{"formula": "interstitial molecular N₂ in amorphous gallium zinc oxide (Ga:Zn = 1:5)", "case": "charge 0, as an N2 molecule, with N bonded to no metal, and N bonded to Zn at 2.37 Å", "xc": "DFT-r2SCAN", "remark": "a learned potential made the glass", "d(N–N) [Å]": 1.098, "highest harmonic wavenumber of the defect with the host atoms frozen [cm^-1]": 2340, "average net Bader charge on that N [e]": -0.06}
{"formula": "[Zn(H₂O)₆]²⁺ + C₂H₇NO = [Zn(C₂H₇NO)(H₂O)₄]²⁺ + 2 H₂O (aqueous)", "case": "ligand, in any protonation state: ethanolamine", "xc": "PBE0-D3(BJ)/SMD//B3LYP-D4 with no outer waters", "remark": "the same calculation in ωB97M-V/SMD missed its lab check; the method's mean absolute error on like measurements is 8.8 log units", "decadic logarithm of the complexation constant at 25 °C": 7.1}
{"formula": "t-phase Hf₀.₅Zr₀.₅O₂ (P42/nmc) with 3.12% Be (cation-site basis) and 1.56% compensating O vacancies (O-site basis)", "case": "zero pressure, one Zr₁₆Hf₁₅BeO₆₃ SQS", "xc": "r2SCAN+rVV10", "remark": "the tetragonal cell is distorted, and is tetragonal only on average", "density ρ [g cm⁻³]": 8.032}
{"formula": "beta-Si₃N₄", "sg": "P6₃/m", "case": "C at the N position paired with Ti at the Si position, charge -1, on the N site with 3 Si at 1.73 to 1.74 Å, atom: C with 2 Si at 1.75 Å and 1 Ti at 1.86 Å, part of the defect", "xc": "DFT-r2SCAN", "ground-state Bader charge of C [e]": -2.31}
{"formula": "a-In–Ga–Zn–O with cation ratio In:Ga:Zn = 4:1:1", "case": "O atom (of a hydroxyl; neighbours In at 2.11 Å (which has 5 O), In at 2.15 Å (5 O); H at 0.990 Å; 0.99 Å from the defect) at interstitial H (charge +1; as a hydroxyl; nearest metals In at 2.6 Å, In at 2.6 Å, In at 2.7 Å, In at 3.2 Å and In at 3.5 Å), 1 eV smearing, energy calibration from the experimental ZnO peak position", "xc": "r2SCAN with half a core hole", "remark": "not checked against measurements; a learned potential made the glass; the structure isn't a minimum in HSE06", "O K-edge XANES peak height (absolute cross section, peak 1 of 3) [Mb]": 0.70, "O K-edge absorption cross section at the 2nd of 3 peaks [Mb]": 1.30, "O K-edge absorption cross section at the 3rd of 3 peaks [Mb]": 0.52}
{"formula": "reaction 3/2 TiSi2(s) + Si2Cl6(g) → 5 Si(s) + 3/2 TiCl4(g)", "xc": "RPBE//rev-vdW-DF2", "remark": "this method missed its lab check, putting depositions too far uphill", "E_elec(products) − E_elec(reactants) [eV]": -0.65, "Gibbs free energy change at 200 °C for gaseous reactants and products each at 1 bar [eV]": -1.03, "Gibbs free energy change at 300 °C for gaseous reactants and products each at 1 bar [eV]": -1.10, "Gibbs free energy change at 400 °C for gaseous reactants and products each at 1 bar [eV]": -1.17}
{"formula": "the aqueous half-reaction [Ce(C2H5NO2)(OH)(H2O)5]³⁺ + H2O + e⁻ ⇌ [Ce(C2H4NO2)(H2O)7]²⁺", "case": "ligand, in any protonation state: glycinate", "xc": "ωB97M-V/SMD//B3LYP-D4 with 12 explicit outer waters", "remark": "the method's mean absolute error on like measurements is 0.19 V", "E° vs SHE [V]": 1.72}
{"formula": "the gas-phase ion-pair formation e⁻ + GeCl3(NMe2) → GeCl2(NMe2)⁺ + Cl⁻ + e⁻", "xc": "ωB97M-V//ωB97X-D3(BJ)", "remark": "not checked against measurements", "Eth (thermochemical, 0 K) [eV]": 7.57}
{"formula": "Ir(CH₂CHCH₂)(ad) + O(ad) → Ir(ad) + CH₂CH(CH₂)O(ad) on Ir(211)", "xc": "r2SCAN+rVV10//rev-vdW-DF2", "remark": "this method puts whole depositions too far uphill", "reaction energy with each species adsorbed separately [eV]": 1.36}
{"formula": "HCl on the (0001) surface of cobalt", "xc": "rev-vdW-DF2", "remark": "this method missed its lab check", "adsorption energy E_ads (negative = bound) [eV]": -0.23}
{"formula": "clean Al(111) surface", "case": "Cl atom (in ClMoO2; bonded to Mo) of the adsorbed product of the step MoO2Cl2 → MoO2Cl* + Cl*, adsorption density 0.91 nm⁻²", "xc": "r2SCAN on r2SCAN+rVV10 geometries", "remark": "not fully relaxed in its magnetic state; the product may have lower forms", "ground-state Bader charge of Cl [e]": -0.56, "final-state Bader charge of Cl, including the core-hole charge [e]": 0.01, "number of electrons gained by the adsorbate on core-hole formation from Bader analysis, which overestimates the charge transfer": 0.70}
{"formula": "Ru(0001) (bare) versus SiOCH, represented by methylated amorphous SiO₂ with 2.8 Si–CH₃ and 1.4 OH per nm²", "case": "initial uptake of tricarbonyl(trimethylenemethane)ruthenium after the inhibitor benzotriazole (100 Pa; a full layer wherever it stays), precursor pressure at the surface 10 Pa", "xc": "transition-state theory on rev-vdW-DF2//r2SCAN+rVV10 (no better than guessing on published processes)", "remark": "this method missed its lab check on sticking probabilities; first steps on ideal surfaces, not a film's selectivity; one patch of a glass that a learned potential made; the slab may have a lower form; this approach missed its lab check on selectivity; uptake on Ru(0001) is rough; uptake on SiOCH may be too low", "log10 uptake rate on Ru(0001) minus log10 uptake rate on SiOCH at 150 °C": 11.3}
{"formula": "*Al(CH₃)Br₂ → *Al(CH₃)Br + *Br on the Al/Sc-terminated Al₃Sc(111) facet", "xc": "rev-vdW-DF2", "remark": "this method missed its lab check", "activation energy from the adsorbed reactant [eV]": 0.08, "transition-state energy referenced to the vapour-phase reactant [eV]": -1.84}
{"formula": "clean NiSi(010) (Pnma setting, b the shortest axis)", "case": "C atom (bonded to H, 2 C and Ni; one of 8 alike) of intact adsorbed NiCp2, adsorption density 0.89 nm⁻²", "xc": "RPBE ΔSCF on r2SCAN+rVV10 geometries", "remark": "not checked against measurements; the thin slab distorts; the surface is metastable, as it has a lower form; partly dissociated, with a bond stretched by over 18%; the hole is probably overscreened in this small cell; a charge-transfer final state, so the main line may lie higher", "C 1s CLS relative to C coordinated to 4 H in an isolated CH₄ molecule, with the pre-adsorption surface work function added [eV]": -1.65}
{"formula": "gaseous InOF", "case": "name: fluorooxoindium", "xc": "ωB97M-V//ωB97X-D3(BJ)", "energy of the optimised cation relative to the vertically ionised molecule [eV]": -0.22, "ΔE_relax (anion, neutral geometry → anion geometry) [eV]": -0.96}
{"formula": "O-site F in amorphous In-Zn mixed oxide ([In]:[Zn] = 1:2)", "case": "at an O site originally bonded to Zn at 1.95 Å, In at 2.15 Å, In at 2.23 Å, Zn at 2.46 Å, In at 2.48 Å, Fermi level at the conduction band minimum, against ½F2 and ½O2", "xc": "DFT-HSE06", "remark": "a learned potential made the glass; not checked against measurements; one site in one model", "formation energy in charge state +1 [eV]": -1.34, "formation energy in charge state -1 [eV]": 1.55}
{"formula": "α-quartz SiO₂", "sg": "P3₂21", "case": "interstitial Na, overall spin moment 0 μB when the defect charge is +1, 1 μB when it is 0", "xc": "DFT-HSE06", "remark": "one charge is never the lowest (negative U)", "total mass-weighted distortion ΔQ (+1/0) [amu^½ Å]": 7.29, "maximum displacement of any atom between the q = +1 and q = 0 geometries [Å]": 0.78}
{"formula": "NaTl-type LiZn", "sg": "Fd-3m", "case": "r2SCAN structure", "xc": "DFT-PBEsol", "⟨vF⟩ [×10⁵ m/s]": 10.7}
{"formula": "Ta(C₂H₅)Br₄···Al(C₂H₅)₂Br product complex formed by gas-phase ligand exchange between TaBr₅ and Al(C₂H₅)₃", "case": "multiplicity: singlet", "xc": "PW6B95-D3(BJ)//ωB97X-D3(BJ)", "remark": "not checked against measurements", "enthalpy relative to the separated reactants at 298 K [kJ mol⁻¹]": -132.3}
{"formula": "clean (100)-oriented TiN surface", "case": "reaction TiCl4 → TiCl3* + Cl* at a full inhibitor layer of bis(dimethylamino)dimethylsilane (bound by SiMe2(NMe2)2 → SiC4H12N* + C2H6N*; 1.1 per nm²), supercell area of 1.78 nm²", "xc": "optB88-vdW//r2SCAN+rVV10", "remark": "not checked against measurements", "energy of the transition state with respect to the separated reactants [eV]": -2.43, "transition-state energy relative to the adsorbed state [eV]": 0.26, "TS energy on the inhibited surface relative to that on the uninhibited surface, each at its best site [eV]": 0.37, "ΔE, separated reactants → adsorbed products [eV]": -2.83}
{"formula": "AlN(0001) with 3/4 ML NH₂ and 1/4 ML NH₃ on the top-layer Al atoms", "case": "tris(acetylacetonato)ruthenium adsorbed, supercell area of 1.00 nm²", "xc": "transition-state theory on optB88-vdW//r2SCAN+rVV10", "remark": "not checked against measurements; crowded by its periodic images; the polar slab has an unscreened field", "activation energy for molecular desorption from the Arrhenius equation at 250 °C [eV]": 1.02, "log10 k_des (k_des in s⁻¹) for desorption of the intact molecule at 150 °C": 8.3, "log10 k_des (k_des in s⁻¹) for desorption of the intact molecule at 250 °C": 10.6, "log10 k_des (k_des in s⁻¹) for desorption of the intact molecule at 350 °C": 12.2}
{"formula": "reaction Zn(CH₃)₂(g) + Si₂H₆(g) → Zn(SiH₃)(CH₃)(g) + SiH₃CH₃(g)", "xc": "transition-state theory with Eckart tunneling on r2SCAN-D4//ωB97X-D3(BJ)", "remark": "not checked against measurements", "log10 of the high-pressure-limit rate constant (cm³ molecule⁻¹ s⁻¹) at 100 °C": -32.7, "log10 of the high-pressure-limit rate constant (cm³ molecule⁻¹ s⁻¹) at 200 °C": -28.7, "log10 of the high-pressure-limit rate constant (cm³ molecule⁻¹ s⁻¹) at 300 °C": -26.1, "log10 of the high-pressure-limit rate constant (cm³ molecule⁻¹ s⁻¹) at 400 °C": -24.2}
{"formula": "a-GaZnO (Ga:Zn = 1:2)", "case": "O atom (bonded to 4 Zn; 3.82 Å from the defect) at an O vacancy holding two H (charge +2; as one H on metal and a hydroxyl; the missing O was bonded to 2 Ga and 1 Zn; nearest metals Ga at 1.8 Å, Ga at 1.9 Å, Zn at 2.3 Å, Zn at 2.7 Å and Zn at 3.6 Å)", "xc": "LAK on r2SCAN geometries", "remark": "such values missed their lab check; a learned potential made the glass; the sign means little, as η is near 1", "oxygen-17 quadrupolar coupling C_Q [MHz]": -2.69}
{"formula": "(121) twin boundary in monoclinic HfO₂", "xc": "DFT-PBEsol", "remark": "not checked against measurements", "interfacial work of separation [J m-2]": 2.03}